Computed values

1. ErV2 (P6/mmm): HISS spin polarization P close to the Fermi level -1.04 %, largest atomic spin magnetic moment 3.011 μ_B
2. tetragonal SnNd2LaO (P4/mmm), +1% isotropic strain within the (001) plane: LDA+U spin polarization P close to the Fermi level 22.33 %, largest atomic spin magnetic moment 3.007 μ_B
3. cubic Pd4AuDy (F-43m): PBEsol spin polarization P close to the Fermi level -67.57 %, largest atomic spin magnetic moment 4.835 μ_B
4. hexagonal Bi2NiMn6 (P-62m), -2% isotropic strain within the (10-10) plane: r2SCAN (remark: doubtful) spin polarization P close to the Fermi level 18.93 %
5. orthorhombic AuCeOS (Cmme): PBEsol spin polarization P close to the Fermi level 77.55 %, largest atomic spin magnetic moment 0.728 μ_B